## Co4Cu3O12 (space group No. 204)
r2SCAN+U results
total magnetic moment per atom: 0.16 μB per atom